At the r²SCAN-D4//ωB97X-D3(BJ) level, the gas-phase dissociation Ni(CO)3(NMe3) → Ni(CO)3 + NMe3 (remark: not checked against measurements) shows a bond dissociation energy at 0 K of 0.95 eV.
At the transition-state theory on r²SCAN+rVV10 level, HfCl4 adsorbed on a full inhibitor layer of butanethiol (bound by BuSH → C4H9S* + H*; 2.5 per nm²), less one molecule per cell, on bare TiC(100) surface (in-plane cell area 1.21 nm²) (remark: not checked against measurements; with estimated vibrations) shows a Arrhenius activation energy of molecular desorption (250 °C) of 2.89 eV, a log10 of the prefactor of molecular desorption in s⁻¹ (250 °C) of 17.7, a log10 of the rate constant of molecular desorption in s⁻¹ (150 °C) of -16.7, a log10 of the rate constant of molecular desorption in s⁻¹ (250 °C) of -10.1 and a log10 of the rate constant of molecular desorption in s⁻¹ (350 °C) of -5.6.
At the transition-state theory on optB88-vdW//r²SCAN+rVV10 level, the reaction Ru(tmm)(CO)3 → Ru(tmm)(CO)2* + CO (Ru(tmm)(CO)3 = tricarbonyl(trimethylenemethane)ruthenium) at a full inhibitor layer of bis(dimethylamino)dimethylsilane (bound by SiMe2(NMe2)2 + H* → SiC4H12N* + C2H7N; 1.8 per nm²) on amorphous Al2O3 surface with an OH density of 7.2 nm⁻² (surface cell area 1.11 nm², p = 10 Pa) (remark: not checked against measurements; from a constrained structure, not a true saddle; one patch of a glass that a learned potential made; the slab has a lower form; with estimated vibrations) shows a log10 of the rate constant of the reaction from the adsorbed state in s⁻¹ (250 °C) of -10.0.
According to r²SCAN+rVV10, F-for-Se substitution in a freestanding 1T-phase SnSe2 monolayer (remark: a shallow level, mostly set by the cell's size; depends on the cell's size; such values missed their lab check) has a transition level above valence band (+1/0) of 0.76 eV, a transition level below conduction band (+1/0) of 0.34 eV and a transition level relative to the vacuum level (+1/0) of -5.57 eV.
At the r²SCAN+rVV10 level, a single O2 molecule on freestanding monolayer h-BN with a pore formed by removing one N atom and its three neighbors and replacing the 6 edge atoms with O (at the transition state for permeation) shows a widening of the opening (mean in-plane move of the nearest atoms away from the guest) of 0.02 Å, a largest displacement of an atom of the sheet of 0.13 Å, a deformation energy of the sheet of 0.03 eV and a net spin moment of 2 μB.
According to DD-PBE0, one added water molecule (whole or as two hydroxyls) in amorphous In-Zn oxide (In:Zn = 1:2) (void-adjacent site average) (remark: a learned potential made the glass; not checked against measurements, and a related check on crystals missed) has an energy as two hydroxyls less that as the whole molecule of -0.68 eV.
At the LAK on r²SCAN geometries level, a Zn atom (bonded to 3 O; to 4 O without the defect; 2.74 Å from the defect) at interstitial H (charge -1; as a hydroxyl; nearest metals Ga at 2.4 Å, Ga at 2.5 Å, Zn at 2.5 Å, Zn at 2.7 Å and In at 2.9 Å) in InGaZnO4 in a low-density amorphous state at 5.53 g/cm³ (remark: such values missed their lab check; a learned potential made the glass; metals trap two of the electrons, and in HSE06 such forms are almost never as stable as charge +1; includes a lasting rearrangement of the glass) shows a quadrupole coupling C_Q of ⁶⁷Zn of 53.7 MHz.
According to rev-vdW-DF2, the reaction Ta(CH3)3Cl2* + H* → Ta(CH3)2Cl2* + CH4* on Al-terminated Al3Ta(110) (remark: this method missed its lab check; an adsorbed state has a lower form, perhaps behind a barrier; a lower minimum lies just before the saddle) has an activation barrier from the separately adsorbed reactants of 0.12 eV.
According to HSE06, near-interfacial O_i defect in a SiO2/Si3N4 stack (within amorphous SiO2, 5.5 Å off interface 1, attached to 2 Si in charge state q = 0, to 2 Si in charge state q = -2) (remark: one site in one model) has a net spin moment (charge state -1) of 1 μB, a length of the O atom's shortest bond, to Si (charge state -1) of 1.661 Å, an intrinsic atomic orbital (IAO) charge of the O atom (charge state -1) of -0.55 e and a largest Hirshfeld spin of one atom, on O (charge state -1) of 0.82 μB.
At the ωB97X-D3(BJ) level, gaseous SnH3(OiPr) (name: trihydrido(isopropoxo)tin) shows a zero-point energy of 3.243 eV.
According to ωB97X-D3(BJ), the product complex of the gas-phase silylation Ni(CH2CHCH2)Cp + SiH2Cl2 → Ni(SiHCl2)Cp + CH3CHCH2 (singlet) has a Ni-C distance (bond that the reaction breaks) of 1.99 Å, a Ni-C Mayer bond order (bond that the reaction breaks) of 1.30, a H-Si distance (bond that the reaction breaks) of 4.08 Å, a H-Si Mayer bond order (bond that the reaction breaks) of 0.00, a Ni-Si distance (bond that the reaction forms) of 2.17 Å and a Ni-Si Mayer bond order (bond that the reaction forms) of 0.89.
According to rev-vdW-DF2//r²SCAN+rVV10, the etch step Cl2(g) → Cl (on a further Si and a further Si) + Cl (on a further Si), with the surface's Si-Si parted (the first reaction of Cl2 near the Si-Si back bond of (*Si)SiCl3; once the site has reacted with 2 HCl) on Si(100)-(2×1):H with one H on each dimer atom (1.18 nm² slab cell) (remark: r2SCAN+rVV10 missed its lab check on barriers; a lower path may exist; another bond may react more easily) has an activation barrier (from the adsorbed state) of 0.30 eV, a transition-state energy (relative to the separated reactants) of 0.05 eV, a reverse barrier of 0.66 eV and an overall barrier (largest rise from any state to a later one) of 0.30 eV.